r²SCAN+rVV10 predicts that PdTe5 (P2/m) has a second-order elastic constant C46 of -9.3 GPa.